First-principles data

formula	space group	functional	E_g of the adopted band structure in HSE06 with spin-orbit interaction [eV]
Lu3CuO6	P-1	r2SCAN's bands fitted to HSE06's (with spin-orbit coupling)	1.82